{"formula": "Ta2NbIr", "sg": "P42/mmc", "xc": "r2SCAN", "L*": 83, "CIELAB a*": 0.00, "colour coordinate b*": -2, "CIELAB chroma": 2}
{"formula": "Fe1 V5 W2", "sg": "No. 139", "xc": "r2SCAN", "V 3d orbital occupancy per atom": 4.0, "E_F-referenced center of mass of the occupied V 3d partial DOS [eV]": -1.61, "W 5d orbital occupancy per atom": 5.1, "E_F-referenced center of mass of the occupied W 5d partial DOS [eV]": -2.37, "Fe 3d orbital occupancy per atom": 6.7, "E_F-referenced center of mass of the occupied Fe 3d partial DOS [eV]": -2.41}
{"formula": "Mn9 Nb1 Ta2", "sg": "No. 1", "xc": "r2SCAN", "logarithmic volume derivative of the magnetic moment": 1.94, "bulk modulus [GPa]": 100}
{"formula": "C30H24Cl2CuN4O2", "sg": "No. 2", "xc": "r2SCAN+rVV10", "H–C nearest-neighbor distance [Å]": 1.08, "C–O nearest-neighbor distance [Å]": 1.22, "N–C nearest-neighbor distance [Å]": 1.28, "smallest carbon–carbon separation d_min [Å]": 1.38, "N–Cu nearest-neighbor distance [Å]": 1.99, "Cu–Cl nearest-neighbor distance [Å]": 2.28}
{"formula": "H6 K1 Na5", "sg": "No. 12", "xc": "r2SCAN", "main component V_zz of the EFG tensor at K [×10²¹ V/m²]": 0.35, "potassium electric field gradient (EFG) asymmetry parameter": 0.97, "magnitude of C_Q(K) [MHz]": 0.509, "highest NQR transition frequency for K [MHz]": 0.292}
{"formula": "C10H6Te2", "sg": "No. 2", "xc": "r2SCAN+rVV10", "Te 5p orbital occupancy per atom": 3.7, "occupied Te 5p band center relative to the valence band maximum [eV]": -2.72}
{"formula": "Ba2 La1 S3", "sg": "No. 12", "xc": "r2SCAN+rVV10", "mean ε2 over 800–2500 nm (interband only, no Drude term)": 0.50}
{"formula": "Cl3 Cr1 F1 K2", "sg": "No. 71", "xc": "r2SCAN+U", "hole effective mass along [010] [m0]": 0.88}
{"formula": "NiIrO4", "sg": "I41md", "xc": "r2SCAN+U", "magnetic polarization J [T]": 0.20, "spin polarization at the Fermi level [%]": 35}
{"formula": "Ga8 Pt3 Sr3", "sg": "No. 71", "xc": "r2SCAN", "ΔE_f [eV/atom]": -0.69}
{"formula": "Al1 Zn7", "sg": "No. 187", "xc": "r2SCAN", "elastic constant C11 [GPa]": 173, "elastic constant C12 [GPa]": 63.5, "elastic constant C13 [GPa]": 63.6, "elastic constant C33 [GPa]": 68.7, "elastic constant C44 [GPa]": 20.8}
{"formula": "C2H18MgN2O12S2", "sg": "No. 2", "xc": "r2SCAN+rVV10", "convex hull distance ΔE_hull [meV/atom]": 41, "cohesive energy [eV/atom]": 4.02, "mass density [g/cm3]": 1.91}
{"formula": "Al1 Hf1 Pt1 Rh1", "sg": "No. 119", "xc": "r2SCAN", "main component V_zz of the EFG tensor at Al [×10²¹ V/m²]": 0.66, "aluminum electric field gradient (EFG) asymmetry parameter": 0.00, "magnitude of C_Q(Al) [MHz]": 2.36, "highest NQR transition frequency for Al [MHz]": 0.707}
{"formula": "Co1 Ge2 Ir1 Mn2 Ti2", "sg": "No. 115", "xc": "r2SCAN", "real permittivity ε′ at 633 nm": 31, "ε_2 at 633 nm": 27}
{"formula": "HfTaSnC", "sg": "P-3m1", "xc": "r2SCAN", "free-carrier plasma energy without interband screening [eV]": 4.94, "minimum unscreened plasma energy over polarizations [eV]": 2.77, "lowest plasmon frequency [eV]": 18.84, "solar absorptance α_s (opaque) [%]": 43, "daylight transmission at 10 nm thickness [%]": 29, "bandwidth of hyperbolic dispersion [eV]": 0.00}
{"formula": "Al2 S6 Si1 Sr1", "sg": "No. 15", "xc": "r2SCAN+rVV10 shifted to the HSE06 gap", "long-wavelength refractive index": 2.08, "electronic dielectric constant": 4.35, "index of refraction at 589 nm": 2.15, "long-wavelength birefringence": 0.061, "optical anisotropy Δn (589 nm)": 0.068, "Abbe's number": 24}